Relaxed structures from a DFT study of F on N's site next to Zn on Ga's site in GaN (P63mc)

They can include metastable forms, forms that only their symmetry keeps from distorting, and reference structures, such as a clean host or a free molecule. Many lattices were held, and may come from another functional. Learned potentials proposed many of the starting structures, and made any amorphous part.

A supercell with the defect (1 F, 77 Ga, 77 N and 1 Zn atoms, net moment 1 μB), relaxed in HSE06:
156
Lattice="11.1438 -2.7574 5.1846 -1.592 -8.2721 10.3692 6.3679 -5.5148 -10.3692" pbc="T T T"
N 7.962 -6.434 -8.413
Ga 6.368 -7.352 -7.783
N 9.556 -7.355 -5.828
N 6.369 -7.347 -5.829
N 12.734 -7.348 -5.809
N 4.764 -4.595 -5.835
Ga 6.376 -9.181 -5.183
Ga 9.553 -9.193 -5.18
Ga 4.775 -6.431 -5.19
Ga 7.964 -6.447 -5.215
Ga 11.144 -6.434 -5.187
N 6.341 -3.659 -3.263
N 6.371 -9.184 -3.229
N 9.547 -9.187 -3.226
N 12.734 -9.191 -3.233
N 15.919 -9.193 -3.232
N 4.779 -6.436 -3.241
N 7.96 -6.429 -3.235
N 11.137 -6.431 -3.229
N 3.176 -3.672 -3.242
Ga 7.959 -4.563 -2.863
Ga 4.778 -10.104 -2.59
Ga 7.958 -10.108 -2.588
Ga 11.144 -10.11 -2.594
Ga 14.324 -10.11 -2.595
Ga 9.553 -7.354 -2.581
Ga 12.732 -7.355 -2.596
Ga 15.912 -7.357 -2.601
Ga 6.36 -7.348 -2.582
Ga 4.762 -4.601 -2.591
F 8.054 -4.058 -0.955
N 4.712 -4.639 -0.674
N 11.148 -4.594 -0.65
N 6.365 -12.87 -0.637
N 4.769 -10.122 -0.638
N 7.955 -10.111 -0.634
N 11.153 -10.116 -0.64
N 14.329 -10.101 -0.641
N 3.179 -7.365 -0.638
N 6.354 -7.376 -0.635
N 9.56 -7.381 -0.635
N 12.726 -7.347 -0.641
N 3.182 -1.838 -0.639
Ga 4.772 -11.956 0.001
Ga 11.149 -11.952 -0.006
Ga 7.953 -11.945 0.003
Ga 14.33 -11.936 0
Ga 6.358 -9.206 0.003
Ga 9.56 -9.214 0.002
Ga 12.736 -9.188 -0.002
Ga 4.773 -6.429 0.002
Ga 11.13 -6.44 0.006
Ga 14.319 -6.433 -0.005
Ga 3.174 -3.689 -0.01
Ga 1.595 -0.922 0
Ga 7.954 -6.494 0.06
Zn 6.172 -3.568 0.08
N 11.149 -11.951 1.949
N 9.555 -14.707 1.952
N 4.773 -11.953 1.956
N 7.959 -11.949 1.96
N 14.331 -11.946 1.954
N 3.181 -9.192 1.951
N 6.363 -9.198 1.954
N 9.559 -9.2 1.955
N 12.738 -9.191 1.952
N 7.958 -6.475 2.014
N 1.592 -6.432 1.952
N 4.774 -6.439 1.96
N 11.139 -6.435 1.956
N 3.186 -3.681 1.951
N 6.372 -3.682 2.036
N 9.55 -3.676 1.954
Ga 6.368 -12.869 2.589
Ga 9.559 -12.873 2.58
Ga 12.739 -12.868 2.589
Ga 4.771 -10.11 2.584
Ga 7.961 -10.105 2.585
Ga 11.15 -10.116 2.591
Ga 14.331 -10.108 2.595
Ga 3.183 -7.351 2.59
Ga 6.35 -7.366 2.613
Ga 9.562 -7.37 2.613
Ga 12.736 -7.353 2.591
Ga 1.596 -4.594 2.591
Ga 4.781 -4.6 2.605
Ga 7.945 -4.613 2.587
Ga 11.149 -4.605 2.603
Ga 3.192 -1.844 2.581
Ga 6.372 -1.845 2.602
N 9.563 -12.871 4.535
N 12.737 -12.872 4.544
N 1.595 -10.11 4.539
N 4.773 -10.1 4.535
N 7.963 -10.096 4.536
N 11.145 -10.113 4.546
N 3.181 -7.35 4.545
N 12.717 -7.355 4.543
N 1.593 -4.591 4.547
N 11.143 -4.595 4.549
N 14.324 -15.63 4.55
N 6.368 -12.861 4.557
N 6.358 -7.356 4.563
N 9.555 -7.356 4.562
N 4.769 -4.601 4.564
N 7.966 -4.602 4.551
Ga 4.748 -11.932 5.148
Ga 7.986 -11.931 5.136
Ga 12.732 -14.706 5.186
Ga 14.325 -11.951 5.181
Ga 11.151 -11.949 5.179
Ga 3.183 -9.184 5.182
Ga 6.367 -9.192 5.187
Ga 9.558 -9.191 5.188
Ga 12.738 -9.192 5.181
Ga 1.596 -6.428 5.185
Ga 4.77 -6.435 5.195
Ga 7.957 -6.437 5.184
Ga 11.141 -6.435 5.19
Ga 6.369 -3.679 5.175
Ga 9.548 -3.682 5.185
N 12.731 -14.705 7.139
N 7.988 -11.928 7.095
N 11.146 -11.946 7.135
N 3.175 -9.185 7.129
N 6.373 -9.193 7.136
N 9.558 -9.187 7.141
N 1.588 -6.43 7.139
N 4.773 -6.436 7.147
N 7.96 -6.434 7.14
N 11.147 -6.431 7.141
Ga 9.559 -12.867 7.759
Ga 12.738 -12.868 7.771
Ga 1.593 -10.111 7.777
Ga 4.77 -10.093 7.791
Ga 7.965 -10.095 7.774
Ga 11.148 -10.106 7.775
Ga 0 -7.351 7.779
Ga 3.179 -7.351 7.781
Ga 6.369 -7.352 7.78
Ga 9.554 -7.345 7.775
N 7.99 -10.068 9.733
N 11.148 -10.105 9.732
N 4.769 -10.017 9.706
N 3.172 -7.329 9.732
N 6.382 -7.34 9.731
N 9.562 -7.33 9.73
Ga 11.167 -11.943 10.368
Ga 8.111 -11.844 10.423
Ga 3.183 -9.17 10.361
Ga 6.357 -9.182 10.367
Ga 9.575 -9.152 10.373
N 11.138 -11.948 12.32
N 6.369 -9.19 12.325
N 9.554 -9.188 12.326
Ga 7.955 -10.096 12.972
